Relaxed structures from a DFT study of the ligand transfer F* + Al(NMe2)3 → NMe2* + AlF(NMe2)2, which hands NMe2 to the added Al atom (originally bonded to 5 F) on α-AlF3(01-12) with one added AlF3 unit

They can include metastable forms and reference structures, such as a clean host or a free molecule. Learned potentials proposed many of the starting structures, and made any amorphous part.

A slab (Al50C6F147H18N3), relaxed in r2SCAN+rVV10 with the first 56 atoms held:
224
Lattice="13.872 0 0 0.5614 13.8607 0 0 0 30" pbc="T T F"
F 6.68 0.451 6
F 13.616 0.451 6.001
F 3.353 3.916 6
F 10.285 3.914 6.001
F 6.958 7.379 6.001
F 13.898 7.383 6
F 3.633 10.847 6
F 10.57 10.849 6
F 1.965 0.369 7.363
F 8.901 0.369 7.363
F 3.991 1.794 7.396
F 10.927 1.794 7.397
F 5.574 3.834 7.363
F 12.509 3.834 7.362
F 0.663 5.26 7.395
F 7.6 5.259 7.396
F 2.246 7.3 7.363
F 9.181 7.299 7.362
F 4.272 8.725 7.396
F 11.207 8.725 7.395
F 5.854 10.765 7.363
F 12.791 10.765 7.363
F 0.944 12.19 7.396
F 7.88 12.19 7.396
Al 0.153 0.141 7.579
Al 7.089 0.141 7.579
Al 3.762 3.606 7.579
Al 10.697 3.606 7.58
Al 0.434 7.072 7.579
Al 7.37 7.071 7.579
Al 4.042 10.536 7.579
Al 10.978 10.537 7.579
Al 3.605 0.18 7.966
Al 10.541 0.18 7.967
Al 0.277 3.646 7.966
Al 7.214 3.645 7.967
Al 3.886 7.111 7.966
Al 10.822 7.111 7.965
Al 0.559 10.576 7.966
Al 7.494 10.576 7.966
F 6.93 1.913 8.076
F 13.866 1.913 8.076
F 2.002 3.298 8.083
F 8.938 3.297 8.086
F 3.603 5.378 8.076
F 10.539 5.378 8.075
F 5.611 6.763 8.085
F 12.546 6.763 8.082
F 7.211 8.843 8.075
F 14.147 8.843 8.077
F 2.283 10.227 8.084
F 9.219 10.228 8.083
F 3.883 12.308 8.076
F 10.819 12.308 8.077
F 5.891 13.693 8.084
F 12.827 13.693 8.084
F 4.109 3.341 9.434
F 0.81 6.84 9.407
F 7.744 6.81 9.424
F 4.42 10.25 9.416
F 11.352 10.27 9.427
F 8.034 13.742 9.442
F 1.084 13.763 9.448
F 11.012 3.382 9.496
F 3.301 0.627 9.599
F 10.248 0.607 9.619
F 13.839 4.037 9.595
F 6.964 4.073 9.621
F 3.554 7.539 9.609
F 10.506 7.508 9.624
F 7.181 11.001 9.617
F 14.116 10.958 9.623
F 4.567 12.388 10.818
F 5.487 0.601 10.892
F 12.41 0.601 10.933
F 7.642 2.008 10.92
F 4.262 5.475 10.861
F 5.718 7.533 10.858
F 12.65 7.58 10.894
F 7.87 8.953 10.883
F 2.406 10.97 10.884
F 9.343 11.003 10.895
F 11.512 12.407 10.885
F 0.694 2.011 11.019
F 2.121 4.056 10.957
F 11.197 5.481 11.011
F 0.944 8.935 10.956
F 9.079 4.09 11.061
Al 0.528 7.209 11.129
Al 7.465 7.21 11.138
Al 4.159 10.658 11.127
Al 11.095 10.675 11.143
Al 0.291 0.254 11.2
Al 7.235 0.276 11.182
Al 3.888 3.73 11.176
Al 3.763 0.261 11.292
Al 10.692 0.279 11.344
Al 10.817 3.737 11.309
Al 0.378 3.767 11.303
Al 4.005 7.194 11.335
Al 7.347 3.746 11.364
Al 10.937 7.22 11.37
Al 0.692 10.663 11.371
Al 7.626 10.677 11.354
F 5.611 3.376 11.538
F 13.953 5.535 11.453
F 3.5 2.009 11.624
F 12.536 3.354 11.551
F 7.066 5.518 11.611
F 2.248 6.865 11.596
F 9.177 6.909 11.627
F 3.765 8.963 11.612
F 10.679 8.99 11.617
F 5.871 10.35 11.618
F 12.806 10.338 11.634
F 7.379 12.434 11.629
F 14.311 12.402 11.589
F 2.588 13.762 11.574
F 9.513 13.778 11.617
F 10.409 2.011 11.671
F 3.747 4.195 12.899
F 14.091 7.514 12.92
F 7.13 7.696 12.872
F 3.848 11.133 12.871
F 10.795 11.155 12.892
F 0.028 0.523 12.954
F 6.997 0.696 12.956
F 0.548 3.849 13.039
F 4.402 6.93 13.05
F 4.779 13.735 12.97
F 7.628 3.482 13.084
F 10.737 4.076 13.114
F 11.316 6.999 13.093
F 1.08 10.417 13.108
F 8.002 10.394 13.085
F 11.628 13.838 13.082
F 2.209 0.657 14.206
F 4.352 2.046 14.269
F 2.346 7.535 14.335
F 7.833 5.638 14.399
F 9.275 7.633 14.426
F 4.518 9.051 14.395
F 11.481 9.089 14.437
F 8.175 12.52 14.412
F 2.248 3.328 14.506
F 5.685 4.129 14.502
Al 7.534 7.361 14.516
Al 4.244 10.784 14.516
Al 11.202 10.813 14.533
F 5.983 11.03 14.464
F 12.948 11.047 14.456
F 9.114 0.639 14.618
F 11.231 2.091 14.562
Al 3.971 3.791 14.649
Al 0.622 7.327 14.588
F 1.316 12.512 14.56
Al 3.92 0.345 14.686
Al 0.478 0.404 14.698
Al 7.34 0.399 14.664
F 13.905 2.13 14.693
Al 0.554 3.81 14.827
Al 10.908 0.357 14.851
Al 7.421 3.878 14.893
F 12.698 4.208 14.917
F 0.934 5.591 14.94
Al 4.103 7.28 14.869
Al 11.033 7.347 14.906
Al 7.766 10.794 14.916
F 9.156 3.506 15.011
Al 10.898 3.829 15.011
Al 0.843 10.79 14.961
F 5.631 0.023 15.07
F 12.655 0.021 15.123
F 7.083 2.079 15.124
F 3.714 5.508 15.066
F 10.664 5.604 15.116
F 5.907 7.016 15.103
F 12.846 7.033 15.124
F 2.645 10.453 15.148
F 9.573 10.491 15.112
F 4.098 12.467 15.101
F 0.521 8.976 15.152
F 7.409 9.004 15.155
F 11.082 12.458 15.178
F 3.52 0.861 16.349
F 1.097 0.847 16.381
F 3.665 3.284 16.391
F 3.762 7.711 16.444
F 1.103 3.423 16.533
F 7.184 4.356 16.484
F 10.777 7.772 16.506
F 7.504 11.23 16.508
H 7.294 0.153 16.581
F 10.8 0.687 16.586
F 0.519 11.126 16.56
Al 2.341 2.12 16.927
N 10.9 3.532 16.999
H 12.912 2.891 17.233
H 9.428 13.385 17.162
H 9.038 4.55 17.316
H 12.687 4.659 17.306
C 8.051 0.19 17.438
C 12.26 3.689 17.579
H 10.481 5.557 17.579
C 10.056 4.558 17.697
N 8.451 1.507 17.779
Al 10.225 1.866 17.809
H 6.494 2.322 17.849
H 8.019 13.544 18.211
H 12.905 0.845 18.395
C 7.387 2.212 18.477
F 2.346 2.067 18.558
H 7.696 3.22 18.75
H 12.219 3.631 18.668
H 10.034 4.342 18.774
N 11.097 1.437 19.304
C 12.479 1.012 19.388
H 7.09 1.68 19.392
H 12.565 0.062 19.933
H 13.124 1.74 19.906
H 9.42 1.774 20.524
C 10.476 1.505 20.61
H 10.529 0.538 21.132
H 10.957 2.249 21.264

A slab (Al50C6F147H18N3), relaxed in r2SCAN+rVV10 with the first 56 atoms held:
224
Lattice="13.872 0 0 0.5614 13.8607 0 0 0 30" pbc="T T F"
F 6.68 0.451 6
F 13.616 0.451 6.001
F 3.353 3.916 6
F 10.285 3.914 6.001
F 6.958 7.379 6.001
F 13.898 7.383 6
F 3.633 10.847 6
F 10.57 10.849 6
F 1.965 0.369 7.363
F 8.901 0.369 7.363
F 3.991 1.794 7.396
F 10.927 1.794 7.397
F 5.574 3.834 7.363
F 12.509 3.834 7.362
F 0.663 5.26 7.395
F 7.6 5.259 7.396
F 2.246 7.3 7.363
F 9.181 7.299 7.362
F 4.272 8.725 7.396
F 11.207 8.725 7.395
F 5.854 10.765 7.363
F 12.791 10.765 7.363
F 0.944 12.19 7.396
F 7.88 12.19 7.396
Al 0.153 0.141 7.579
Al 7.089 0.141 7.579
Al 3.762 3.606 7.579
Al 10.697 3.606 7.58
Al 0.434 7.072 7.579
Al 7.37 7.071 7.579
Al 4.042 10.536 7.579
Al 10.978 10.537 7.579
Al 3.605 0.18 7.966
Al 10.541 0.18 7.967
Al 0.277 3.646 7.966
Al 7.214 3.645 7.967
Al 3.886 7.111 7.966
Al 10.822 7.111 7.965
Al 0.559 10.576 7.966
Al 7.494 10.576 7.966
F 6.93 1.913 8.076
F 13.866 1.913 8.076
F 2.002 3.298 8.083
F 8.938 3.297 8.086
F 3.603 5.378 8.076
F 10.539 5.378 8.075
F 5.611 6.763 8.085
F 12.546 6.763 8.082
F 7.211 8.843 8.075
F 14.147 8.843 8.077
F 2.283 10.227 8.084
F 9.219 10.228 8.083
F 3.883 12.308 8.076
F 10.819 12.308 8.077
F 5.891 13.693 8.084
F 12.827 13.693 8.084
F 4.114 3.338 9.434
F 0.812 6.844 9.406
F 7.744 6.81 9.426
F 4.418 10.25 9.417
F 11.35 10.277 9.43
F 8.047 13.729 9.418
F 11.015 3.386 9.5
F 1.08 13.769 9.455
F 3.288 0.62 9.599
F 10.247 0.604 9.622
F 13.84 4.025 9.598
F 6.96 4.08 9.62
F 3.558 7.538 9.61
F 10.506 7.512 9.622
F 7.18 11 9.616
F 14.115 10.953 9.625
F 5.478 0.593 10.841
F 4.563 12.385 10.822
F 12.407 0.605 10.947
F 7.641 2.012 10.885
F 4.267 5.472 10.861
F 5.721 7.529 10.863
F 12.652 7.588 10.89
F 7.868 8.952 10.889
F 2.403 10.968 10.886
F 9.34 11.01 10.895
F 11.504 12.416 10.896
F 0.693 2.009 11.044
F 2.123 4.049 10.952
F 11.2 5.488 11.013
F 0.945 8.935 10.965
Al 7.227 0.278 11.13
F 9.079 4.095 11.051
Al 0.529 7.209 11.128
Al 7.467 7.208 11.142
Al 4.155 10.655 11.129
Al 11.093 10.681 11.148
Al 0.288 0.253 11.213
Al 3.891 3.727 11.176
Al 3.761 0.256 11.293
Al 10.818 3.745 11.319
Al 0.38 3.768 11.31
Al 4.007 7.19 11.336
Al 10.687 0.288 11.353
Al 7.353 3.746 11.363
F 13.951 5.536 11.442
Al 10.94 7.228 11.367
Al 0.689 10.663 11.376
Al 7.624 10.678 11.352
F 5.619 3.373 11.544
F 3.51 2.003 11.624
F 12.536 3.359 11.564
F 7.071 5.514 11.621
F 2.25 6.861 11.593
F 9.18 6.911 11.626
F 3.767 8.96 11.613
F 10.674 8.997 11.613
F 12.802 10.342 11.637
F 5.87 10.353 11.618
F 7.378 12.442 11.615
F 14.307 12.4 11.584
F 2.589 13.761 11.585
F 9.496 13.795 11.62
F 10.402 2.019 11.67
F 6.926 0.734 12.88
F 3.74 4.188 12.895
F 14.094 7.503 12.92
F 7.132 7.682 12.88
F 3.841 11.132 12.872
F 10.793 11.164 12.899
F 0.02 0.501 12.971
F 0.562 3.872 13.043
F 4.406 6.928 13.05
F 4.808 13.735 12.973
F 7.661 3.47 13.086
F 10.721 4.083 13.116
F 11.323 7.022 13.087
F 1.072 10.43 13.116
F 8.004 10.399 13.081
F 11.611 13.858 13.097
F 2.217 0.632 14.207
F 4.365 2.032 14.266
F 2.349 7.525 14.327
F 5.695 4.109 14.442
F 9.272 7.639 14.413
F 4.512 9.048 14.399
F 11.47 9.109 14.444
F 5.981 11.021 14.432
F 8.154 12.536 14.383
Al 7.309 0.405 14.53
F 2.256 3.321 14.507
F 7.835 5.631 14.463
Al 7.534 7.361 14.528
Al 4.242 10.779 14.515
Al 11.195 10.836 14.546
F 12.941 11.06 14.474
F 9.065 0.624 14.574
F 11.213 2.115 14.567
Al 3.98 3.782 14.645
Al 0.625 7.322 14.59
F 1.288 12.517 14.598
Al 3.931 0.337 14.696
Al 0.468 0.41 14.721
F 13.914 2.133 14.681
Al 0.563 3.807 14.835
Al 10.877 0.388 14.873
Al 7.418 3.866 14.897
F 12.709 4.205 14.909
Al 4.101 7.274 14.87
Al 11.033 7.364 14.898
Al 7.755 10.794 14.909
Al 10.914 3.851 15.045
F 0.938 5.592 14.961
Al 0.835 10.789 14.976
F 5.672 0.032 15.113
F 7.108 2.034 15.123
F 9.16 3.505 15.06
F 3.733 5.499 15.062
F 10.668 5.622 15.084
F 5.906 7.02 15.108
F 12.844 7.044 15.118
F 0.527 8.974 15.146
F 9.56 10.514 15.11
F 4.124 12.462 15.105
F 12.624 0.065 15.166
F 7.409 9.007 15.159
F 2.643 10.464 15.15
F 11.073 12.482 15.192
F 1.124 0.847 16.375
F 3.54 0.854 16.35
F 3.676 3.277 16.38
F 3.75 7.704 16.442
F 1.108 3.406 16.537
F 7.075 4.235 16.493
F 10.766 7.773 16.499
F 7.473 11.264 16.482
F 10.594 0.789 16.564
F 0.513 11.096 16.581
Al 2.355 2.113 16.931
N 10.985 3.685 17.049
H 12.347 5.34 17.13
H 9.924 5.524 17.339
H 8.085 1.876 17.374
H 8.889 4.08 17.366
H 13.084 3.735 17.452
C 12.207 4.357 17.588
C 9.854 4.478 17.646
H 13.001 13.332 17.685
Al 10.913 1.915 17.958
C 8.099 1.705 18.455
H 0.638 13.697 18.512
N 12.507 1.383 18.602
F 2.423 2.062 18.56
C 13.422 13.831 18.559
H 7.58 0.753 18.65
H 9.921 4.442 18.735
H 12.088 4.529 18.66
H 7.487 2.505 18.9
N 9.452 1.686 18.955
H 13.072 13.288 19.451
H 0.352 2.016 19.676
C 13.132 1.993 19.768
H 12.789 3.017 19.925
C 9.496 1.445 20.381
H 9.011 0.493 20.646
H 10.528 1.397 20.732
H 12.9 1.435 20.689
H 8.983 2.236 20.95

A slab (Al50C6F147H18N3), relaxed in r2SCAN+rVV10 with the first 56 atoms held:
224
Lattice="13.872 0 0 0.5614 13.8607 0 0 0 30" pbc="T T F"
F 6.68 0.451 6
F 13.616 0.451 6.001
F 3.353 3.916 6
F 10.285 3.914 6.001
F 6.958 7.379 6.001
F 13.898 7.383 6
F 3.633 10.847 6
F 10.57 10.849 6
F 1.965 0.369 7.363
F 8.901 0.369 7.363
F 3.991 1.794 7.396
F 10.927 1.794 7.397
F 5.574 3.834 7.363
F 12.509 3.834 7.362
F 0.663 5.26 7.395
F 7.6 5.259 7.396
F 2.246 7.3 7.363
F 9.181 7.299 7.362
F 4.272 8.725 7.396
F 11.207 8.725 7.395
F 5.854 10.765 7.363
F 12.791 10.765 7.363
F 0.944 12.19 7.396
F 7.88 12.19 7.396
Al 0.153 0.141 7.579
Al 7.089 0.141 7.579
Al 3.762 3.606 7.579
Al 10.697 3.606 7.58
Al 0.434 7.072 7.579
Al 7.37 7.071 7.579
Al 4.042 10.536 7.579
Al 10.978 10.537 7.579
Al 3.605 0.18 7.966
Al 10.541 0.18 7.967
Al 0.277 3.646 7.966
Al 7.214 3.645 7.967
Al 3.886 7.111 7.966
Al 10.822 7.111 7.965
Al 0.559 10.576 7.966
Al 7.494 10.576 7.966
F 6.93 1.913 8.076
F 13.866 1.913 8.076
F 2.002 3.298 8.083
F 8.938 3.297 8.086
F 3.603 5.378 8.076
F 10.539 5.378 8.075
F 5.611 6.763 8.085
F 12.546 6.763 8.082
F 7.211 8.843 8.075
F 14.147 8.843 8.077
F 2.283 10.227 8.084
F 9.219 10.228 8.083
F 3.883 12.308 8.076
F 10.819 12.308 8.077
F 5.891 13.693 8.084
F 12.827 13.693 8.084
F 4.109 3.341 9.434
F 0.81 6.841 9.407
F 7.744 6.81 9.424
F 4.419 10.25 9.416
F 11.351 10.27 9.427
F 8.034 13.742 9.442
F 1.084 13.763 9.448
F 11.012 3.382 9.496
F 3.301 0.627 9.599
F 10.248 0.607 9.619
F 13.839 4.038 9.595
F 6.965 4.073 9.621
F 3.554 7.539 9.609
F 10.506 7.508 9.624
F 7.181 11.001 9.617
F 14.116 10.958 9.623
F 4.567 12.388 10.819
F 5.487 0.601 10.892
F 12.41 0.601 10.933
F 7.642 2.009 10.92
F 4.262 5.475 10.861
F 5.717 7.533 10.858
F 12.65 7.58 10.894
F 7.87 8.953 10.883
F 2.406 10.971 10.884
F 9.343 11.003 10.894
F 11.512 12.407 10.884
F 0.694 2.011 11.019
F 2.121 4.056 10.957
F 11.197 5.481 11.011
F 0.944 8.935 10.956
F 9.079 4.09 11.062
Al 0.528 7.209 11.129
Al 7.465 7.21 11.138
Al 4.159 10.658 11.127
Al 11.095 10.675 11.143
Al 0.291 0.254 11.2
Al 7.235 0.276 11.182
Al 3.888 3.73 11.177
Al 3.763 0.261 11.292
Al 10.692 0.279 11.343
Al 10.817 3.737 11.309
Al 0.378 3.767 11.303
Al 4.005 7.195 11.335
Al 7.347 3.746 11.365
Al 10.937 7.22 11.37
Al 0.692 10.663 11.371
Al 7.626 10.677 11.354
F 5.611 3.376 11.538
F 13.953 5.535 11.454
F 3.5 2.009 11.624
F 12.536 3.354 11.551
F 7.065 5.518 11.61
F 2.247 6.866 11.596
F 9.177 6.909 11.627
F 3.765 8.963 11.612
F 10.679 8.99 11.616
F 12.806 10.338 11.634
F 5.871 10.35 11.619
F 7.379 12.434 11.629
F 14.311 12.402 11.589
F 2.588 13.763 11.574
F 9.513 13.778 11.617
F 10.409 2.011 11.672
F 3.747 4.195 12.9
F 14.091 7.514 12.92
F 7.13 7.697 12.871
F 3.848 11.134 12.871
F 10.795 11.155 12.892
F 0.028 0.524 12.953
F 6.997 0.697 12.956
F 0.548 3.849 13.039
F 4.401 6.93 13.05
F 4.779 13.736 12.97
F 7.627 3.482 13.084
F 10.738 4.076 13.115
F 11.316 6.998 13.093
F 1.08 10.417 13.108
F 8.001 10.395 13.085
F 11.628 13.838 13.082
F 2.209 0.657 14.206
F 4.352 2.047 14.269
F 2.346 7.535 14.335
F 7.833 5.638 14.399
F 9.275 7.633 14.423
F 4.518 9.052 14.394
F 11.482 9.089 14.436
F 8.175 12.521 14.412
F 2.248 3.329 14.507
F 5.685 4.129 14.503
Al 7.534 7.361 14.516
Al 4.244 10.785 14.516
Al 11.203 10.813 14.533
F 5.983 11.03 14.466
F 12.948 11.048 14.454
F 9.114 0.638 14.62
F 11.23 2.091 14.563
Al 3.971 3.792 14.649
Al 0.621 7.328 14.588
F 1.317 12.513 14.558
Al 3.92 0.345 14.686
Al 0.478 0.405 14.697
Al 7.34 0.4 14.663
F 13.905 2.13 14.693
Al 0.554 3.81 14.826
Al 10.908 0.357 14.851
Al 7.421 3.878 14.893
F 12.698 4.208 14.917
F 0.934 5.592 14.939
Al 4.103 7.281 14.868
Al 11.032 7.347 14.905
Al 7.766 10.794 14.917
F 9.156 3.506 15.011
Al 10.899 3.829 15.011
Al 0.842 10.791 14.96
F 5.631 0.023 15.07
F 12.655 0.021 15.123
F 7.083 2.078 15.124
F 3.714 5.509 15.066
F 10.664 5.604 15.116
F 5.907 7.017 15.103
F 12.845 7.033 15.124
F 2.645 10.454 15.149
F 9.573 10.49 15.111
F 4.098 12.468 15.101
F 0.52 8.977 15.153
F 7.409 9.004 15.155
F 11.082 12.458 15.179
F 3.519 0.862 16.349
F 1.097 0.847 16.381
F 3.664 3.284 16.391
F 3.762 7.712 16.443
F 1.102 3.424 16.533
F 7.185 4.356 16.484
F 10.775 7.773 16.504
F 7.505 11.23 16.508
H 7.29 0.156 16.586
F 10.802 0.686 16.588
F 0.519 11.128 16.558
Al 2.34 2.12 16.927
N 10.901 3.532 16.999
H 12.912 2.888 17.234
H 9.431 13.39 17.158
H 9.041 4.553 17.315
H 12.691 4.656 17.306
C 8.053 0.192 17.439
C 12.261 3.687 17.579
H 10.485 5.557 17.581
C 10.059 4.559 17.697
N 8.453 1.508 17.78
Al 10.229 1.865 17.81
H 6.494 2.315 17.853
H 8.027 13.542 18.214
H 12.902 0.821 18.391
C 7.39 2.214 18.478
F 2.342 2.068 18.558
H 7.696 3.225 18.742
H 12.221 3.629 18.668
H 10.036 4.342 18.774
N 11.105 1.438 19.303
C 12.484 1.007 19.385
H 7.1 1.687 19.398
H 12.569 0.065 19.944
H 13.138 1.738 19.887
H 9.437 1.803 20.528
C 10.492 1.53 20.612
H 10.542 0.572 21.149
H 10.981 2.282 21.251

A slab (Al49C2F146H6N), relaxed in r2SCAN+rVV10 with the first 56 atoms held:
204
Lattice="13.872 0 0 0.5614 13.8607 0 0 0 30" pbc="T T F"
F 6.68 0.451 6
F 13.616 0.451 6.001
F 3.353 3.916 6
F 10.285 3.914 6.001
F 6.958 7.379 6.001
F 13.898 7.383 6
F 3.633 10.847 6
F 10.57 10.849 6
F 1.965 0.369 7.363
F 8.901 0.369 7.363
F 3.991 1.794 7.396
F 10.927 1.794 7.397
F 5.574 3.834 7.363
F 12.509 3.834 7.362
F 0.663 5.26 7.395
F 7.6 5.259 7.396
F 2.246 7.3 7.363
F 9.181 7.299 7.362
F 4.272 8.725 7.396
F 11.207 8.725 7.395
F 5.854 10.765 7.363
F 12.791 10.765 7.363
F 0.944 12.19 7.396
F 7.88 12.19 7.396
Al 0.153 0.141 7.579
Al 7.089 0.141 7.579
Al 3.762 3.606 7.579
Al 10.697 3.606 7.58
Al 0.434 7.072 7.579
Al 7.37 7.071 7.579
Al 4.042 10.536 7.579
Al 10.978 10.537 7.579
Al 3.605 0.18 7.966
Al 10.541 0.18 7.967
Al 0.277 3.646 7.966
Al 7.214 3.645 7.967
Al 3.886 7.111 7.966
Al 10.822 7.111 7.965
Al 0.559 10.576 7.966
Al 7.494 10.576 7.966
F 6.93 1.913 8.076
F 13.866 1.913 8.076
F 2.002 3.298 8.083
F 8.938 3.297 8.086
F 3.603 5.378 8.076
F 10.539 5.378 8.075
F 5.611 6.763 8.085
F 12.546 6.763 8.082
F 7.211 8.843 8.075
F 14.147 8.843 8.077
F 2.283 10.227 8.084
F 9.219 10.228 8.083
F 3.883 12.308 8.076
F 10.819 12.308 8.077
F 5.891 13.693 8.084
F 12.827 13.693 8.084
F 11.034 3.353 9.427
F 0.813 6.846 9.406
F 7.741 6.805 9.428
F 4.417 10.25 9.418
F 11.349 10.275 9.431
F 8.044 13.734 9.424
F 4.088 3.348 9.458
F 1.081 13.785 9.462
F 3.293 0.62 9.603
F 10.253 0.602 9.625
F 13.891 4.013 9.612
F 6.957 4.063 9.626
F 3.563 7.527 9.613
F 10.497 7.538 9.612
F 14.118 10.949 9.625
F 7.182 10.992 9.619
F 5.478 0.588 10.846
F 4.564 12.383 10.83
F 12.408 0.614 10.943
F 7.656 2.007 10.911
F 4.264 5.463 10.88
F 11.198 5.492 10.896
F 5.721 7.515 10.872
F 12.652 7.59 10.886
F 7.867 8.94 10.903
F 2.404 10.965 10.891
F 9.339 10.998 10.895
F 11.503 12.414 10.895
F 9.074 4.09 10.991
F 0.947 8.934 10.969
Al 7.226 0.273 11.143
F 0.687 2.02 11.102
F 2.124 4.053 11.09
Al 0.53 7.213 11.129
Al 7.467 7.196 11.146
Al 4.155 10.653 11.133
Al 0.285 0.252 11.227
Al 3.908 3.721 11.216
Al 10.812 3.742 11.159
Al 11.093 10.679 11.15
Al 3.761 0.254 11.302
Al 4.005 7.185 11.345
Al 10.94 7.227 11.345
Al 10.692 0.285 11.371
Al 7.359 3.733 11.388
Al 0.371 3.775 11.352
F 13.939 5.542 11.43
Al 0.688 10.663 11.381
Al 7.625 10.671 11.359
F 12.508 3.368 11.504
F 3.515 2.001 11.641
F 10.403 2.045 11.634
F 5.638 3.345 11.551
F 7.079 5.498 11.628
F 2.246 6.859 11.595
F 9.186 6.888 11.611
F 3.768 8.955 11.613
F 10.675 8.987 11.617
F 5.871 10.346 11.618
F 12.802 10.335 11.634
F 7.381 12.436 11.621
F 14.303 12.397 11.577
F 2.587 13.763 11.586
F 9.497 13.797 11.62
F 6.898 0.733 12.889
F 3.863 4.186 12.945
F 10.695 4.204 12.942
F 14.091 7.491 12.926
F 7.137 7.645 12.889
F 3.845 11.124 12.876
F 10.792 11.155 12.893
F 13.886 0.477 12.979
F 4.791 13.741 12.986
F 11.073 0.007 13.092
F 7.684 3.488 13.135
F 0.366 3.931 13.111
F 4.393 6.921 13.059
F 11.319 6.964 13.064
F 1.064 10.424 13.12
F 8.002 10.395 13.088
F 2.195 0.626 14.233
F 4.327 2.037 14.294
F 2.334 7.485 14.347
F 9.062 0.621 14.412
F 11.235 2.165 14.396
F 9.273 7.588 14.371
F 4.503 9.034 14.395
F 11.447 9.095 14.403
F 5.982 10.995 14.442
F 8.137 12.525 14.427
Al 7.324 0.402 14.533
F 2.223 3.428 14.462
F 7.838 5.6 14.519
Al 7.534 7.333 14.542
Al 4.242 10.769 14.52
Al 11.187 10.835 14.546
F 12.937 11.03 14.499
Al 10.922 3.882 14.632
Al 0.607 7.315 14.603
F 1.277 12.503 14.608
Al 3.914 0.336 14.719
Al 0.447 0.395 14.74
F 13.926 2.125 14.666
Al 3.971 3.773 14.707
F 5.724 4.046 14.677
Al 10.848 0.413 14.919
Al 0.536 3.797 14.899
Al 4.096 7.269 14.883
Al 11.019 7.363 14.886
Al 7.755 10.775 14.927
Al 7.484 3.837 15.02
F 0.866 5.589 15.014
Al 0.831 10.78 14.991
F 5.671 0.065 15.113
F 9.294 3.521 15.118
F 12.621 4.124 15.138
F 3.745 5.497 15.101
F 10.691 5.57 15.093
F 5.901 7.005 15.112
F 12.812 7.047 15.103
F 2.641 10.452 15.147
F 9.555 10.494 15.115
F 4.131 12.45 15.107
F 12.613 0.078 15.168
F 7.199 2.017 15.197
F 0.523 8.961 15.156
F 7.427 8.977 15.159
F 11.057 12.473 15.162
F 1.069 0.819 16.418
F 3.505 0.829 16.362
F 3.584 3.252 16.417
F 10.511 0.888 16.481
F 3.753 7.717 16.451
F 10.716 7.772 16.472
F 7.458 11.207 16.507
F 1.035 3.377 16.556
F 7.347 4.211 16.634
F 0.537 11.078 16.6
Al 2.304 2.059 17.059
N 2.357 2.012 18.809
H 0.796 0.609 19.015
H 3.939 3.398 18.988
C 1.476 1.202 19.628
C 3.279 2.793 19.613
H 3.912 2.145 20.235
H 2.047 0.505 20.258
H 0.866 1.824 20.298
H 2.744 3.474 20.289
